Calculated properties

the reaction Ru(tmm)(CO)3* + O* → Ru(CO)3* + CH2C(CH2)CH2O* on Ru(10-11) (tmm: trimethylenemethane) was studied in r2SCAN+rVV10//rev-vdW-DF2 (remark: this method puts whole depositions too far uphill; a ligand is bound by another atom than usual), where its ΔE of reaction with adsorbates at infinite separation equals 0.49 eV.

Within transition-state theory on PBEsol with r2SCAN+rVV10's prefactor, a single Al adatom on Nb(100) (remark: the same calculation in r2SCAN+rVV10 missed its lab check on barriers) is found to have an adatom hop rate per path along the easy diffusion direction at 25 °C of 2.9e-07 s⁻¹, an adatom hop rate per path along the easy diffusion direction at 100 °C of 0.0023 s⁻¹, an adatom hop rate per path along the easy diffusion direction at 250 °C of 63 s⁻¹ and an adatom hop rate per path along the easy diffusion direction at 400 °C of 18000 s⁻¹.

Within r²SCAN, an H atom (neighbours Ga at 1.63 Å (which has 2 O), In at 2.14 Å (5 O), In at 2.43 Å (5 O); nearest O at 2.57 and 2.63 Å) at an O vacancy holding one H (charge 0; as H on metal; the missing O was bonded to 3 In and 1 Ga; nearest metals Ga at 1.7 Å, In at 2.2 Å, In at 2.7 Å, In at 2.8 Å and Ga at 3.5 Å) in amorphous In-Ga oxide (In:Ga = 1:1) (remark: not checked against measurements; a learned potential made the glass; this form is never the stable one in HSE06) is found to have a ¹H a_iso of 138 MHz, a principal value of A(¹H) with the smallest magnitude of 133 MHz, an A_mid(¹H) (hyperfine principal value of intermediate magnitude) of 135 MHz and a strongest principal hyperfine coupling to the hydrogen-1 nucleus of 144 MHz.

The Ga_Zr-La_Zr complex in monoclinic ZrO2 (P2_1/c, #14) (charge -1, spin 1/2, about C1 symmetry, nucleus: Zr with 7 O at 2.03 to 2.37 Å, 2.14 Å from the atom with the most spin) was studied in DD-PBE0 on HSE06 geometries (remark: this charge is never the stable one; the isotropic part lacks core polarization), where its Zr-91 spin-dipolar hyperfine constant A_dip (A∥ = A_iso + 2A_dip) equals -0.65 MHz.

Within optB86b-vdW on r2SCAN geometries, Sb migration by the vacancy mechanism in Ta2AlC (P63/mmc) (on Al's site, paired with a vacancy of Al) (remark: not checked against measurements; activation energies built on it missed their lab check) is found to have a migration barrier within the (001) plane of 0.70 eV and a highest transition-state energy among the impurity hops, referenced to the ground-state impurity–vacancy complex of 0.53 eV.

Within r²SCAN, interstitial Ar in WN (Pm-3m) (Ar takes a site of N and pushes that atom out, under 1 bar of Ar, if no compound forms) (remark: not checked against measurements; the lowest interstitial has a host atom off its site, which may take a high barrier to reach; in the undisturbed crystal it would dissolve less, bind to vacancies much more strongly and perhaps move faster; the small cell strains the interstitial, raising its energy) is found to have a log10 of the argon solubility (atoms per host atom) at 100 °C of -130.3, a log10 of the argon solubility (atoms per host atom) at 400 °C of -75.0 and a log10 of the argon solubility (atoms per host atom) at 800 °C of -49.3.

The reaction Hf-O + HBr → Hf-Br + H-O of one molecule with one Hf-O bond in Hf2Si2O5N2 in the amorphous state (at one 2.02 Å bond picked for a low transition state, with the attacked Hf bonded to 3 O and 2 N, and the leaving O to 1 Si and 1 Hf at an angle of 104° to the bond) was studied in r2SCAN+rVV10 (remark: this method missed its lab check on reaction energies; a learned potential made the glass; the search is unsure in glasses with a metal; the attacked bond doesn't fully break), where its reaction energy relative to the gas-phase molecule and the pristine glass (negative = exothermic) equals 0.10 eV.

Within HSE06, an As dangling bond backed by one each of As, Ga and In, with a SH group added, near the interface of Al2O3 on As-terminated In0.5Ga0.5As(001) (0.9 Å beneath the top (001) surface of In0.5Ga0.5As, As-terminated, in contact with Al2O3, interface 1) (remark: one site in one model; the site was built around H, so may be tight; a lower structure may be missing; the passivant also bonds to other atoms; not checked against measurements) is found to have an energy to remove the bound SH as a free radical, with EF at mid-gap of In0.5Ga0.5As of 2.04 eV and a SH removal energy to a free SH radical with EF at the In0.5Ga0.5As conduction-band minimum of 1.78 eV.

Within r²SCAN, polar o-Hf0.5Zr0.5O2 with 12.5% of the cations replaced by Tm and 3.12% of the O sites left vacant as compensation (0 GPa, one Hf14Zr14Tm4O62 quasirandom supercell, spatially uniform +P to −P switching, cross-plane oxygen motion through Pbcm) (remark: not checked against measurements) is found to have a polarization switching barrier of 176.8 meV per formula unit, an energy of the switched state referenced to the as-built state, dopants staying on the same sites of 19.9 meV per formula unit and a spontaneous polarization Ps (half the switched charge along c) of 70.8 μC/cm².

Within HSE06 on r2SCAN geometries, an O atom (bonded to 3 In and 1 Zn; to 2 In and 1 Zn without the defect; 3.71 Å from the defect) at an O vacancy with one H 3.6 Å away (charge -1; as H on metal; the missing O was bonded to 2 In, 1 Ga and 1 Zn; the metals nearest to the vacant site are Zn at 1.8 Å, In at 1.8 Å, Zn at 2.5 Å, In at 2.7 Å and In at 3.5 Å) in amorphous In-Ga-Zn-O (In:Ga:Zn = 4:1:1) (remark: such values missed their lab check; a learned potential made the glass; it may ionize in a larger cell; metals trap two of the electrons, and in HSE06 such forms are almost never as stable as charge +1) is found to have a ¹⁷O quadrupolar coupling constant C_Q of -3.28 MHz.

Within PW6B95-D3(BJ)//ωB97X-D3(BJ), the reactant complex of the gas-phase ligand exchange Ni(Me-amd)2 + BH3 → NiH(Me-amd) + BH2N(C(CH3)(NCH3))(CH3) (singlet; Me-amd: N,N'-dimethylacetamidinate) (remark: not checked against measurements; spin-contaminated) is found to have a 298 K enthalpy referenced to the isolated reactants of -136.5 kJ mol⁻¹.

gaseous Sb(NH2) (name: amidoantimony) was studied in binary-encounter-Bethe (BEB) theory on G0W0 levels//ωB97X-D3(BJ) (remark: not checked against measurements; a ground state's spin is unsure), where its electron-impact ionization rate constant (Maxwellian EEDF, Te = 2 eV) equals 8e-16 m³/s, its electron-impact ionization rate constant (Maxwellian EEDF, Te = 3 eV) equals 4.4e-15 m³/s, its electron-impact ionization rate constant (Maxwellian EEDF, Te = 5 eV) equals 2e-14 m³/s and its electron-impact ionization rate constant (Maxwellian EEDF, Te = 10 eV) equals 7.7e-14 m³/s.

Within r²SCAN, N diffusion along the Σ11 (332)[1-10] symmetric tilt grain boundary in bcc Mo (remark: this method missed its lab check) is found to have an activation energy for diffusion along [1-10] (including any defect formation energy) of 2.05 eV, an activation energy for diffusion along [11-3] (including any defect formation energy) of 1.45 eV, a change in diffusion activation energy from bulk to boundary (direction of lowest activation energy) of 0.66 eV and an activation enthalpy of s·δ·Dgb relative to volume diffusion, lowest-energy direction of -1.60 eV.

Within r2SCAN+rVV10, the band of the antisymmetric deformation of CH3 bonded to C (mixed with the antisymmetric deformation of CH3 bonded to N; scissor of CH2 bonded to C and N; 5 modes per cell) at the reacting site before the step (O)2Hf(NEtMe)2* + H2O → (O)2Hf(NEtMe)(OH)* + HNEtMe (earlier: Hf(NEtMe)4 binds at O-H and loses NEtMe as HNEtMe, then the grafted group loses NEtMe as HNEtMe to another O-H) on amorphous SiO2 slab bearing 4.1 OH per square nanometer of surface (1.5 nm² surface cell) (remark: not checked against measurements; one small patch, and a learned potential made the glass) is found to have an IIR per cell (E ⊥ surface) of 3.4 km/mol.

Within r2SCAN+rVV10//rev-vdW-DF2, the sublimation BeCl2(s) → BeCl2(g) (framework structure, space group I41/acd, 16 formula units per primitive cell) (remark: the same calculation in rev-vdW-DF2 missed its lab check on differences between like compounds) is found to have an electronic sublimation energy (no vibrational corrections) of 139.7 kJ mol⁻¹ and an enthalpy of sublimation at 298 K of 136.6 kJ mol⁻¹.

Within r2SCAN on HSE06 geometries, the C_B-S_N complex in c-BN (charge +1, spin 1/2, about C3v symmetry, nucleus: N with 4 B at 1.53 to 1.58 Å, 4.39 Å from the atom with the most spin, mean of 3 alike) (remark: in a test radical the isotropic part was over 25% off the all-electron value) is found to have a ¹⁴N Fermi contact hyperfine constant of 4.15 MHz and a ¹⁴N anisotropic hyperfine constant b (A∥ = a + 2b) of 0.42 MHz.

Within DD-r2SCAN, the Y_Hf-V_O complex in monoclinic HfO2 (P2_1/c, #14) (3-fold Hf-coordinated O site, mean distance 2.08 Å, total magnetic moment 0 μB for q = +1 and 1 μB for q = 0, metastable configuration for q = 0) (remark: such values missed their lab check) is found to have a relaxation energy in charge state +1, from the equilibrium geometry of charge state 0 of 1.33 eV, a Huang–Rhys factor in charge state +1, starting from the geometry of charge state 0 of 42, an effective phonon frequency ħΩ for charge state +1 in the +1/0 configuration coordinate diagram of 27 meV, a relaxation energy in charge state 0, from the equilibrium geometry of charge state +1 of 1.36 eV, a Huang–Rhys factor in charge state 0, starting from the geometry of charge state +1 of 41 and an effective phonon frequency ħΩ for charge state 0 in the +1/0 configuration coordinate diagram of 29 meV.

A surface Ti atom (bonded to 8 Si, and to Cl of the adsorbate; 0.1 Å above the adsorbate-free surface's top heavy atom; one of 3 alike) beside reacted WCl6 (split into Cl3W (on Si and Ti) and 3 × Cl (on Ti)) on bare C54-phase TiSi2(001) (adsorbed at an areal density of 0.64/nm²) was studied in PBEsol ΔSCF on r2SCAN+rVV10 geometries (remark: its lab check passed, but had no case like this; the thin slab distorts; the surface is metastable, as it has a lower form; other products may be lower), where its binding energy offset of the titanium 2p3/2 photoemission peak from the substrate's own peak equals 0.82 eV.

Sn on Ga's site next to interstitial H in wurtzite GaN (P63mc) (charge +1, spin 1/2, about Cs symmetry, nucleus: Ga with 4 N at 1.93 to 1.96 Å, 3.23 Å from the atom with the most spin, mean of 2 alike) was studied in HSE06 (remark: this charge is never the stable one), where its ⁶⁹Ga nuclear quadrupole coupling eQV_zz/h equals -7.63 MHz, its quadrupolar asymmetry parameter ηQ equals 0.89, its atomic spin population (Voronoi partitioning) equals 0.001 electrons, its PAW-sphere s spin population of the atom equals -0.001 electrons and its PAW-sphere p spin population of the atom equals -0.001 electrons.

Within r2SCAN+rVV10 on rescaled r2SCAN geometries, Cl_i in NbN (P-6m2, #187) (ground-state site, kick-out geometry with Cl on the N site, Cl neighbors: 6 Nb and 9 N, matrix N shifted off-lattice, Cl source gas: Cl2) (remark: not checked against measurements; the small cell strains the interstitial, raising its energy) is found to have a solution energy without ZPE correction of 7.96 eV and a solution energy including r2SCAN zero-point energy of 8.02 eV.

Within HSE06 on r2SCAN+rVV10 geometries, La-doped tetragonal (P42/nmc) HfO2 with La on 6.25% of cation sites and compensating vacancies on 1.56% of O sites (Hf30La2O63 SQS supercell, one configuration, matched to the polar phase's (001) plane at -3% biaxial strain, own lowest-energy orientation) (remark: not checked against measurements; the tetragonal cell is distorted, and is tetragonal only on average) is found to have a HOMO energy relative to the polar Pca2_1 film, anion-aligned of -0.04 eV and an anion-aligned conduction band edge, with the polar Pca21 film's conduction band edge as zero of 0.48 eV.

Within DD-RSH-CAM, N_O in ordered Mg0.5Zn0.5O (Pmc2_1, #26) (ordered alloy, substitution at a 2a site surrounded by 2 magnesium and 2 zinc atoms, on average 1.98 Å away) (remark: this method missed its lab check on levels) is found to have a ZPL energy for hole capture by the -1 charge state of 3.88 eV, a Franck-Condon shift dFC for capture of a hole by a center of charge -1 of 0.93 eV, a mean phonon energy ħω for hole capture at q = -1 of 62 meV, a Huang–Rhys factor (lower bound) for hole capture in the -1 charge state of 14.9, a classical energy barrier for hole capture by multiphonon emission at charge -1 of 2.36 eV and a peak emission energy Eem for hole capture at charge -1 (if radiative) of 2.95 eV.

Ru_i in ordered In0.25Al0.75P (P-43m, #215) (ordered alloy, chemical potentials referenced to the elemental phases) was studied in HSE06 (remark: a lower state may be missing; a hybrid suits this metal reservoir poorly; not checked against measurements), where its defect formation energy of the -2 charge state for EF at the valence band edge equals 6.29 eV.

Within r2SCAN+rVV10 on rev-vdW-DF2 geometries, an ordered monolayer of the silanetriol C4H12O3Si (O-H* + R-Si(OH)3 → O-Si(OH)2R* + H2O, R = butyl) on hydroxylated wurtzite ZnO(0001), with 5.6 bridging OH per nm² (surface density 3.7 molecules per nm², 2 in each cell) (remark: not checked against measurements; the polar slab has an unscreened field; the silanes aren't cross-linked; protons moved, so the layer isn't quite the equation's product; includes a rearrangement of the surface) is found to have a reaction energy per molecule relative to the uncoated surface and gas-phase molecules (negative = favorable) of -1.88 eV.

diffusion of the interstitial C along the coincidence interface of Si-terminated CoSi2(111) with β-Si3N4(0001) (4:1 lattice match, 0° rotation, strains of -1.2% and -1.2% in Si3N4) was studied in r²SCAN (remark: this method missed its lab check; an idealized interface; depends on the coverage, as the cell is narrow), where its activation energy for migration along [-101] equals 1.62 eV and its activation energy for migration along [1-21] equals 1.62 eV.

Within DD-PBE0 on HSE06 geometries, the O_C-Ti_Si complex in 4H-SiC (P6_3mc, #186) (4H polytype, charge -1, spin 1/2, on the hexagonal site of C and the quasi-cubic site of Si, about Cs symmetry, nucleus: Si with 4 C at 1.84 to 1.89 Å, 3.32 Å from the atom with the most spin, mean of 2 alike) is found to have an atomic spin population (Voronoi partitioning) of 0.008 electrons.

Na/Y co-substituted wurtzite ZnO with cation-site fractions of 4.17% Na and 4.17% Y (unstressed, disorder represented by a single Zn44Na2Y2O48 quasirandom cell) was studied in r2SCAN+rVV10, where its mean Na charge state from Bader partitioning, positive for electron loss equals 0.85 e.

Within r²SCAN, a Zn atom (bonded to 4 O; 2.55 Å from the defect) at interstitial H (charge -1; as a hydroxyl; nearest metals Zn at 2.5 Å, Zn at 2.7 Å, In at 2.8 Å, In at 2.8 Å and In at 2.9 Å) in amorphous ternary oxide containing indium and zinc in a mole ratio of 5 to 1 (remark: such values missed their lab check; a learned potential made the glass; it may ionize in a larger cell; metals trap two of the electrons, and in HSE06 such forms are almost never as stable as charge +1) is found to have a nuclear quadrupole coupling constant C_Q of ⁶⁷Zn of -21.7 MHz and a ηQ of 0.77.

TiB2 (P6/mmm, #191) (AlB2 prototype, fully relaxed shear in the (10-10)[-12-10] slip system) was studied in r²SCAN, where its length of the most stretched B–B bond at 31.5% shear strain equals 2.221 Å.

Within r²SCAN, an O atom (bonded to 2 In and 1 Ga; 3.31 Å from the defect) at interstitial H (charge -1; as a hydroxyl; nearest metals Ga at 2.2 Å, Ga at 2.4 Å, In at 2.7 Å, In at 3.0 Å and Ga at 3.2 Å) in amorphous ternary oxide containing indium and gallium in a mole ratio of 1 to 5 (remark: such values missed their lab check; a learned potential made the glass; metals trap two of the electrons, and in HSE06 such forms are almost never as stable as charge +1; includes a lasting rearrangement of the glass) is found to have a ¹⁷O quadrupolar coupling constant C_Q of 3.80 MHz and a ηQ of 0.77.

Within r2SCAN+rVV10, the reaction Si-C + HBr → Si-Br + H-C of one molecule with one Si-C bond in amorphous silicon oxycarbide with 9% C and no H (modelled as Si42C10O64) (at one 1.97 Å bond picked for a low product, with the attacked Si bonded to 3 O and 1 C, and the leaving C to 4 Si at angles of 100°, 110° and 111° to the bond, at the transition state) (remark: the glass is a bond-switching model; other bonds change too; the highest of 2 saddles; a higher saddle may lie on the way) is found to have a partial-Hessian imaginary frequency (remaining host atoms fixed) of 75 cm^-1, a distance between the attacked Si and the leaving C of 2.22 Å, a Si(attacked)–Br(molecule) distance of 2.62 Å, a distance of the transferred hydrogen atom from the molecule's bromine atom of 2.43 Å and a distance of the transferred hydrogen atom from the leaving carbon atom of 3.28 Å.

Within r2SCAN+rVV10, WCl5 adsorbed on bare GaAs(110) (coverage 0.74 per nm², intact) is found to have a shortest W(adsorbate)-As(surface) bond length of 2.68 Å, a shortest Cl(adsorbate)-Ga(surface) bond length of 2.51 Å and a largest W-Cl bond length change upon adsorption of 0.155 Å.